[LDA] half-Heusler BiNiSc: calculated bandgap energy = 0.22 eV
[PBEsol] Al₂FeZr₆ (P6̄2m, no. 189), neutral Fe on the Al site, 27-atom cell, from the pure elements: energy of formation = 1.14 eV
[vdW-DF3-opt2] BaSc₂Te₄ (Cmcm, no. 63), Zr at the Sc position, 1 in 8 (remark: doubtful: it includes the strain energy of another functional's geometry): substitution energy = 1.04 eV
[HSE06] AgAu₃Ta₈ (P1, no. 1) (remark: doubtful: it includes the strain energy of another functional's geometry): E_f = 0.04 eV atom⁻¹